Computed values

BaPdAuGaSn (P4/nmm, no. 129)
functional: r2SCAN
states at Fermi level with spin-orbit coupling: 0.33 per eV per atom

ScHfSnC (P-3m1, no. 164)
functional: r2SCAN
states at Fermi level with spin-orbit coupling: 0.41 per eV per atom

HfNiSi (Pnma, no. 62)
functional: r2SCAN
states at Fermi level with spin-orbit coupling: 0.13 per eV per atom
cohesive energy with spin-orbit coupling: 5.99 eV/atom

KAu4In2 (I4/mcm, no. 140)
functional: r2SCAN
states at Fermi level with spin-orbit coupling: 0.25 per eV per atom

Rh5Zn4Sn (P4/mmm, no. 123)
functional: r2SCAN
states at Fermi level with spin-orbit coupling: 0.30 per eV per atom

MgZr2Sn (I4/mmm, no. 139)
functional: r2SCAN
states at Fermi level with spin-orbit coupling: 0.53 per eV per atom

MgHf4InN2 (P-6m2, no. 187)
functional: r2SCAN
states at Fermi level with spin-orbit coupling: 0.41 per eV per atom

Zr2CrNiIr2Al2 (P-4m2, no. 115)
functional: r2SCAN
states at Fermi level with spin-orbit coupling: 0.20 per eV per atom
cohesive energy with spin-orbit coupling: 5.63 eV/atom